RPBE predicts that zinc-blende CuCl ([001] axis strained uniaxially by -1%) has an E<sub>strain</sub> of 0.135 meV atom⁻¹ and a σ<sub>uniaxial</sub> (tensile > 0) of -0.165 GPa.